Calculations on Fe₆InSb (P4/mmm) (+2.4% (001) biaxial strain) with LDA yield an energy relative to the unstrained cell of 5.628 meV/atom and a mean in-plane stress, positive in tension of 2.581 GPa.
With MACE-MPA-0 (machine-learned potential), we obtain for Sn₅C₄O (Immm) ((001) biaxial strain, ε∥ = +3%, ε⊥ = 0) an energy relative to the unstrained cell of 27.53 meV/atom and a mean in-plane stress, positive in tension of 9.773 GPa.
With HSE06, we obtain for MnCoPd₂Ni₂ (P2/m) (+0.75% [010] uniaxial strain) (remark: doubtful) an energy relative to the unstrained cell of 0.376 meV/atom and a uniaxial stress, positive in tension of 1.137 GPa.
Calculations on ordered In₀.₂₅Ga₀.₇₅Sb₀.₅As₀.₅ (P3m1) (ε = +3.6% along [11̄00], all other strain components zero) with PBEsol yield an energy relative to the unstrained cell of 9.481 meV/atom and a uniaxial stress, positive in tension of 3.044 GPa.
Calculations on Zr2TiS3Se3 (R3) (+0.5% uniaxial strain along [11-20]) with rev-vdW-DF2 yield an energy relative to the unstrained cell of 0.189 meV/atom and a uniaxial stress, positive in tension of 0.564 GPa.
Calculations on SrRhNiBiSb (P4/nmm) (+4.5% [100]/[001] shear strain) with PBEsol (remark: doubtful) yield an energy relative to the unstrained cell of 4.035 meV/atom.
With PET-OMAD-S (machine-learned potential), we obtain for TiNbGe₂Si₂ (C2) (-2.4% [010] uniaxial strain) an energy relative to the unstrained cell of 6.857 meV/atom and a uniaxial stress, positive in tension of -6.275 GPa.
Calculations on Sr₆Ca₆SnSi₅ (P6̄) (-1.5% (0001) biaxial strain) with vdW-DF3-opt2 yield an energy relative to the unstrained cell of 3.347 meV/atom and a mean in-plane stress, positive in tension of -1.197 GPa.
Calculations on Ga₂Te₅ (I4/m) (+3.38% [001]/[100] shear strain) with PBEsol yield an energy relative to the unstrained cell of 1.929 meV/atom and a shear stress of 0.612 GPa.
Calculations on MoPt₂Se₅Te (Cm) (+0.75% [010] uniaxial strain) with optPBE-vdW yield an energy relative to the unstrained cell of 0.379 meV/atom and a uniaxial stress, positive in tension of 0.694 GPa.
With r²SCAN, we obtain for Na₄Cd₄P₂BiSb (Pm) (+2.25% [100]/[010] shear strain) an energy relative to the unstrained cell of 0.734 meV/atom and a shear stress of 0.447 GPa.
With PET-OMat-S (machine-learned potential), we obtain for MnB₄ (Pnnm) ((100) biaxial strain, ε∥ = +3%, ε⊥ = 0) an energy relative to the unstrained cell of 26.65 meV/atom and a mean in-plane stress, positive in tension of 18.54 GPa.
Calculations on CoNiP (P4/nmm) (-3% (100) biaxial strain) with PBEsol yield an energy relative to the unstrained cell of 24.18 meV/atom and a mean in-plane stress, positive in tension of -12.89 GPa.
Calculations on Fe₅Al₃ (Im3̄m) ((001) biaxial strain, ε∥ = +2%, ε⊥ = 0) with PBEsol yield an energy relative to the unstrained cell of 12.07 meV/atom and a mean in-plane stress, positive in tension of 8.289 GPa.
Calculations on LaZnSi₂ (P2₁/m) (+1.5% [100] uniaxial strain) with PET-OMat-S (machine-learned potential) yield an energy relative to the unstrained cell of 1.248 meV/atom and a uniaxial stress, positive in tension of 1.214 GPa.
With EAM (force field), we obtain for hcp Ni (P63/mmc) (+1.5% shear strain between [0001] and [1-100]) an energy relative to the unstrained cell of 0.373 meV/atom and a shear stress of 0.727 GPa.
Calculations on Ti2NbTe4 (C2/m) (+2.25% biaxial strain in the (001) plane) with PET-OMat-S (machine-learned potential) yield an energy relative to the unstrained cell of 8.241 meV/atom and a mean in-plane stress, positive in tension of 2.188 GPa.
Calculations on beta-MoGe₂ (-1.2% (100) biaxial strain) with PET-OMat-S (machine-learned potential) yield an energy relative to the unstrained cell of 4.587 meV/atom and a mean in-plane stress, positive in tension of -4.055 GPa.
With r²SCAN, we obtain for ZrNbFe₂P₂ (Pmn2₁) (+4.5% [001]/[010] shear strain) an energy relative to the unstrained cell of 12.65 meV/atom and a shear stress of 6.760 GPa.
Calculations on ordered In₀.₈Al₀.₁Ga₀.₁As (Cm) (ε = +2% along [010], all other strain components zero) with PBEsol yield an energy relative to the unstrained cell of 3.319 meV/atom and a uniaxial stress, positive in tension of 1.976 GPa.
Calculations on CeNi2P2 (I4/mmm) (+0.8% biaxial strain in the (100) plane) with PET-OMat-S (machine-learned potential) yield an energy relative to the unstrained cell of 1.287 meV/atom and a mean in-plane stress, positive in tension of 1.772 GPa.
Calculations on 4H-ZnS (-0.5% (112̄0) biaxial strain) with PET-MAD-S 1.6 (machine-learned potential) yield an energy relative to the unstrained cell of 0.378 meV/atom and a mean in-plane stress, positive in tension of -0.647 GPa.
With non-SCC DFTB (tight binding), we obtain for orthorhombic tridymite (SiO₂) (C222₁) (+2% [100] uniaxial strain) an energy relative to the unstrained cell of 0.780 meV/atom and a uniaxial stress, positive in tension of 0.900 GPa.
Calculations on HfRuRhIn (P-43m) (+1.5% biaxial strain in the (111) plane) with r²SCAN yield an energy relative to the unstrained cell of 8.351 meV/atom and a mean in-plane stress, positive in tension of 5.480 GPa.
Calculations on YZr4O10 (I4/m) (+1.5% shear strain between [110] and [001]) with PET-OMat-S (machine-learned potential) yield an energy relative to the unstrained cell of 0.426 meV/atom and a shear stress of 0.785 GPa.
Calculations on Al₃BNP₃ (Cm) (+2% (010) biaxial strain) with PBEsol yield an energy relative to the unstrained cell of 8.789 meV/atom and a mean in-plane stress, positive in tension of 4.569 GPa.
Calculations on In₆GaN₇ (R3) (-1.2% [11̄00] uniaxial strain) with GFN1-xTB (tight binding) yield an energy relative to the unstrained cell of 0.683 meV/atom and a uniaxial stress, positive in tension of -1.098 GPa.
Calculations on ordered Cd₀.₅Hg₀.₅S (R3m) (+0.75% (101̄0) biaxial strain) with SevenNet-l3i5 (machine-learned potential) yield an energy relative to the unstrained cell of 0.640 meV/atom and a mean in-plane stress, positive in tension of 0.512 GPa.
With PET-OMat-S (machine-learned potential), we obtain for FeCoPtNi (Pmmm) (ε = +1.5% along [010], all other strain components zero) an energy relative to the unstrained cell of 2.241 meV/atom and a uniaxial stress, positive in tension of 3.802 GPa.
Calculations on corundum-type V2O3 (R-3c) (-0.5% biaxial strain in the (11-20) plane) with MACE-MPA-0 (machine-learned potential) yield an energy relative to the unstrained cell of 0.390 meV/atom and a mean in-plane stress, positive in tension of -1.162 GPa.
With SOGGA11, we obtain for CaFe₂Si₂ (I4/mmm) (-1% [001] uniaxial strain) an energy relative to the unstrained cell of 0.589 meV/atom and a uniaxial stress, positive in tension of -0.730 GPa.
Calculations on SnGeSSe3 (P21/m) (+1.5% biaxial strain in the (100) plane) with r2SCAN+D3(BJ) yield an energy relative to the unstrained cell of 4.813 meV/atom and a mean in-plane stress, positive in tension of 2.149 GPa.